{"compound": "ZnTe", "system": "Sn on the Zn site, substitution level 1/16", "method": "r2SCAN", "lattice parameter a [Å]": 6.179, "average distance from the dopant site to its 4 nearest neighbors [Å]": 3.024, "ΔV_atom/V_atom [%]": 3.248}
{"compound": "tetragonal Zr2Co2Sn", "space_group": "P4/mbm", "system": "(100) face, 3.5 Å thin film", "method": "LDA", "vacuum work function [eV]": 3.68}
{"compound": "LaPdSi", "space_group": "I41md", "system": "(100) surface, 8.5 Å film", "method": "PBEsol", "vacuum work function [eV]": 3.36}
{"compound": "tetragonal Pt2Pd3", "space_group": "I4/mmm", "system": "neutral Pt vacancy, Pd-rich case, periodic cell with 25 atoms", "method": "optB88-vdW", "remark": "doubtful: it includes the strain energy of another functional's geometry", "ΔEf [eV]": 0.98}
{"compound": "tetragonal CoPtNi2Al2", "space_group": "P4mm", "system": "(110) face, 8.0 Å thin film", "method": "PET-OMat-S (machine-learned potential)", "surface energy γ [J m-2]": 1.75}
{"compound": "orthorhombic WSnS4", "space_group": "Pmmn", "system": "2D slab, 2-layer stack", "method": "HSE06", "calculated electronic band gap [eV]": 0.00}
{"compound": "cubic Sc2Ge2O7", "space_group": "Fd-3m", "method": "PBEsol", "average volume per atom [Å^3/atom]": 10.1}
{"compound": "monoclinic Bi2Sb4S4Te5", "space_group": "Cm", "system": "2D slab, 2-layer stack", "method": "rVV10", "calculated lowest direct band-gap energy E_dir [eV]": 0.340}
{"compound": "monoclinic RePtFe2", "space_group": "C2/m", "method": "HSE06", "remark": "not the ground state; doubtful: it includes the strain energy of another functional's geometry", "mixing energy relative to ReFe and PtFe in the Pmma structure [meV atom⁻¹]": 68.69}
{"compound": "hexagonal Ti3Ir2Zn3", "space_group": "P-62m", "system": "(10-10) face, 6.0 Å thin film", "method": "PBEsol", "calculated electronic band gap [eV]": 0.00}
{"compound": "CsCl-type YAl", "system": "(110) face, 12.6 Å thin film", "method": "r2SCAN+rVV10", "vacuum work function [eV]": 3.58}
{"compound": "rhombohedral Ag3Cu", "space_group": "R-3m", "system": "(11-20) face, 7.0 Å thin film", "method": "PBEsol", "surface energy γ [J m-2]": 1.21}
{"compound": "Mg3Y3AgCuZn", "space_group": "P-6", "system": "neutral Zn interstitial, 27-atom cell", "method": "LDA", "remark": "doubtful: a label or description may not fit the structure that was computed", "density of states within about 0.4 eV of the Fermi energy [states/eV per atom]": 0.762}
{"compound": "trigonal Ni7Ag2", "space_group": "P-31m", "system": "neutral Ni vacancy (next to 6 Ag and 6 Ni), supercell of 27 atoms", "method": "PBEsol", "density of states within about 0.4 eV of the Fermi energy [states/eV per atom]": 1.431, "degree of spin polarisation around EF [%]": -63.29, "largest on-site spin moment [Bohr magnetons]": 0.671}
{"compound": "tetragonal ZrTiCu", "space_group": "P4/nmm", "system": "(100) face, 7.6 Å thin film", "method": "PBEsol", "surface energy γ [J m-2]": 2.17}
{"compound": "tetragonal CrAu12In3", "space_group": "P4/mmm", "system": "neutral O in an interstitial position, 32-atom cell, μi = μi(pure element)", "method": "r2SCAN+rVV10", "remark": "doubtful: it includes the strain energy of another functional's geometry", "ΔEf [eV]": -0.13}
{"compound": "cubic TiNbMoCo", "space_group": "F-43m", "system": "neutral Co vacancy, supercell of 32 atoms", "method": "PBEsol+DMFT", "largest persistent d-electron local moment in the paramagnet [Bohr magnetons]": 0.278, "maximum instantaneous local moment of a d shell [Bohr magnetons]": 1.741}
{"compound": "tetragonal Cu2PdSiTe4", "space_group": "I-42m", "system": "neutral antisite Cu on the Si sublattice, supercell of 32 atoms", "method": "r2SCAN", "density of states within about 0.4 eV of the Fermi energy [states/eV per atom]": 0.570}
{"compound": "tetragonal Mg7InSn2", "space_group": "I4/mmm", "system": "neutral Sn vacancy, supercell of 30 atoms", "method": "PBEsol", "density of states within about 0.4 eV of the Fermi energy [states/eV per atom]": 0.344}
{"compound": "tetragonal LaPd4Sn6", "space_group": "I-42m", "method": "r2SCAN+D3(BJ)", "calculated electronic band gap [eV]": 0.00}
{"compound": "cubic Mg2Rh6C", "space_group": "Fm-3m", "system": "(111) face, 13.6 Å thin film", "method": "PBEsol", "density of states within about 0.2 eV of the Fermi energy [states/eV per atom]": 0.797}
{"compound": "hexagonal V7PbAl4C4", "space_group": "P-6m2", "system": "intermediate pair", "method": "HSE06", "remark": "doubtful: it includes the strain energy of another functional's geometry", "pair interaction energy (negative = attractive) [eV]": 0.298}
{"compound": "rhombohedral BaRhCu2", "space_group": "R3m", "system": "(11-20) face, 6.4 Å thin film", "method": "r2SCAN", "mean nearest-neighbour distance [Å]": 2.532, "slab thickness between the outermost nuclei [Å]": 5.050, "minimum atomic pair distance r_min [Å]": 2.418}
{"compound": "1T-PdSe2", "space_group": "P-3m1", "system": "Pt substituting for Pd, 1 in 9", "method": "SCAN+rVV10", "ΔE_sub [eV]": -0.51}
{"compound": "tetragonal Pt3Al", "space_group": "P4/mbm", "system": "Rh on the Al site, substitution level 1/8", "method": "OFR2", "density of states within about 0.4 eV of the Fermi energy [states/eV per atom]": 0.809}
{"compound": "LaRhGa", "space_group": "P4/nmm", "system": "(100) surface, 6.4 Å film", "method": "mBEEF", "density of states within about 0.2 eV of the Fermi energy [states/eV per atom]": 0.681}
{"compound": "hexagonal MgRh6Si4", "space_group": "P-6m2", "system": "neutral Si vacancy (9-fold site), supercell of 33 atoms", "method": "optB86b-vdW", "density of states within about 0.4 eV of the Fermi energy [states/eV per atom]": 0.546}
{"compound": "HfSnSSe3", "system": "neutral Se vacancy (site 3 of 3) in a sheet, 24-atom cell, μi = μi(pure element)", "method": "LAK", "remark": "doubtful: it includes the strain energy of another functional's geometry", "ΔEf [eV]": 1.05}
{"compound": "rhombohedral Cr2CoGaO6", "space_group": "R3", "system": "Ni on the Co site, 25% Ni doping", "method": "r2SCAN", "calculated electronic gap between occupied and empty levels [eV]": 0.000}
{"compound": "LiNbO3-type LiTaO3", "system": "Ga on the Ta site, 12.5% Ga doping", "method": "r2SCAN+D3(BJ)-ATM", "total spin magnetic moment of the cell [Bohr magnetons]": 2, "largest on-site spin moment [Bohr magnetons]": 0.559}
{"compound": "monoclinic HfV3O8", "space_group": "Cm", "system": "neutral vanadium vacancy (site 1 of 3), supercell of 36 atoms", "method": "PBEsol", "density of states within about 0.4 eV of the Fermi energy [states/eV per atom]": 0.294, "degree of spin polarisation around EF [%]": 57.14, "total spin magnetic moment of the cell [Bohr magnetons]": 4, "largest on-site spin moment [Bohr magnetons]": 0.762}
{"compound": "tetragonal BaIrSnGe", "space_group": "P4/nmm", "system": "Rh on the Ir site, substitution level 1/8", "method": "r2SCAN+D3(BJ)", "density of states within about 0.4 eV of the Fermi energy [states/eV per atom]": 0.381}